First-principles data

C3 Ti4 (R-3m, rhombohedral), Si_C center (6-fold site), 1-in-12 replacement; GGA-PBE; N(E) within ~0.4 eV of E_F 0.678 states/eV per atom
Al1 Ga1 N1 P1 (P3m1, trigonal); SevenNet-l3i5 (machine-learned potential); G_H 34.41 GPa; Hill-averaged Young's modulus 91.50 GPa; C11 126.9 GPa; C12 60.77 GPa; C13 63.45 GPa; C33 190.5 GPa
MgO (Fm-3m), As substituting for O, 1 in 27; GGA-PBE; length of lattice vector a 4.315 Å; average distance from the dopant site to its 6 nearest neighbors 2.372 Å; ΔV/V (per-atom volumes) 4.918 %
Al3 As3 Ga2 In1 P3 (Cm, monoclinic), S_P center (site 1 of 2), 1-in-9 replacement; GGA-PBEsol; length of lattice vector a 6.902 Å; unit cell dimension b 11.94 Å; lattice parameter c 6.887 Å; average distance from the dopant site to its 4 nearest neighbors 2.493 Å; ΔV/V (per-atom volumes) 0.205 %
Hf1 S1 Se1 (C2/m, monoclinic); r2SCAN+rVV10; calculated smallest direct gap 1.118 eV
B4 MgSe, (11-20) face, 4.2 Å thick film; r2SCAN+D3(BJ); electron affinity 2.94 eV
ordered InP0.4Sb0.6 (Imm2, orthorhombic), (100) face, 6.6 Å thick film; r2SCAN meta-GGA; IP 5.04 eV
1T-PtSe2 (P-3m1), sheet, 2 layers; PBE+D3(BJ); cleavage energy E_cl 0.72 J m⁻²
As1 Nb1 (I41md, tetragonal), (110) face, 7.3 Å thick film; GGA-PBEsol; mean nearest-neighbor separation 2.534 Å; slab thickness between the outermost nuclei 6.336 Å; shortest interatomic distance 2.462 Å
Ti1 W1 (Cmmm, orthorhombic); r2SCAN+SOC (remark: doubtful: it includes the strain energy of another functional's geometry); ΔE_f 0.02 eV atom⁻¹
C3 Hf5 N2 (R-3m, rhombohedral); r2SCAN meta-GGA; N(E) within ~0.4 eV of E_F 0.215 states/eV per atom
Ag1 P2 (P21/c, monoclinic), (001) face, 3.6 Å thick film; GGA-PBEsol; E_surf 0.81 J m⁻²
Ba1 S2 (Cmmm, orthorhombic), (100) face, 8.6 Å thick film; HSE06@PBE; IP 4.06 eV
Sr2ZrTiO6 (I4/m), (100) surface, 5.6 Å film; r2SCAN+D3(BJ)-ATM; IP 5.65 eV
Ti2AlN (P63/mmc); r2SCAN meta-GGA; N(E) within ~0.2 eV of E_F 0.451 states/eV per atom
B2 Co1 Fe1 (Amm2, orthorhombic); MACE-MPA-0 (machine-learned potential); volume per atom 7.8 Å3/atom
InGa3Se4 (P3m1), Pb substituting for Ga (site 3 of 3), 1 in 12; PBE+D3(BJ) (remark: doubtful: the moment doesn't fit the electron count, so bands are partly filled on this k-mesh); cell spin magnetic moment 0.556 μB; max. atomic spin moment m_s 0.075 μB
HfZrCO (R3m); GGA-PBEsol; volume per atom 12.2 Å3/atom
Li4NH (I41/a); HSE06@PBE; calculated electronic band gap 3.15 eV
Be1 S3 Zn2 (P3m1, trigonal); rSCAN; orientationally averaged effective hole mass (harmonic average) 0.463 mₑ
C2 Si1 Ta1 (P3m1, trigonal), In_Si center (site 2 of 3), 1-in-12 replacement; GGA-PBE; N(E) within ~0.4 eV of E_F 0.223 states/eV per atom
Ni1 Pd1 V1 (Imm2, orthorhombic), (110) face, 4.3 Å thick film; GGA-PBEsol; WF 4.61 eV
TiRh (R-3m), (11-20) surface, 8.8 Å film; GGA-PBEsol; calculated electronic band gap 0.00 eV [experiment: bulk TiRh (phase not stated): band gap = 0 eV (a metal, no gap)]
CoPdTe4 (P2/m), neutral B interstitial, under -1.6% of biaxial strain in the (001) plane ({10-10} on the underlying hexagonal axes), 24-atom cell; DFT-LDA; N(E) within ~0.4 eV of E_F 0.481 states/eV per atom